Computed values

compound, symmetry, system, theory, result
Ta2WVSe8, P3m1, -, rev-vdW-DF2, largest local spin magnetic moment μ_spin 0.894 μB
MgHgS2, P3m1, at 2 GPa, DFT-LDA, direction-averaged hole mass m_h (harmonic mean) 0.254 m₀
Hf4Nb4Mo, I4/mmm, -1.2% uniaxial strain along [100], DFT (r2SCAN), volume per atom 19.3 Å^3/atom
Ti2CoNiSi4, Pm, -, DFT (PBEsol), "near-Fermi-level density of states (DOS, window half-width ≈ 0.2 eV) 0.415 states/eV per atom"
Ti2Pt6B, Fm-3m, on the lattice of Ti2Co6B, PBEsol+DMFT, maximum long-time d-shell magnetic moment in the paramagnetic phase 0.374 μB; highest instantaneous on-site magnetic moment of the d electrons 1.659 μB; quasiparticle mass renormalisation 1.235
CaBaP2Te3Se3, P1, -, TASK, calculated bandgap energy 2.04 eV
Ni3Si, Pm-3m, +2% biaxial strain in the (110) plane, AM05, "near-Fermi-level density of states (DOS, window half-width ≈ 0.2 eV) 0.575 states/eV per atom; average electron speed at the Fermi level 1.474 10⁵ m/s; E_strain 12.15 meV atom⁻¹; mean in-plane stress σ_∥ (positive = tensile) 9.242 GPa"
Ba2CdSb2, Cmc21, -, DFT-LDA, m_e* 0.12 m₀